First-principles data

PBEsol gives Ge3Si11 [R3m] (+1% uniaxial strain along [0001]) a unit-cell edge length a of 3.869 angstrom, a unit-cell edge length c of 67.03 angstrom, a calculated density of 3.020 g/cm^3, a mean nearest-neighbour distance of 2.372 angstrom, a min. Ge–1NN distance of 2.383 angstrom and a longest Ge–X distance (X = first-shell neighbor) of 2.461 angstrom.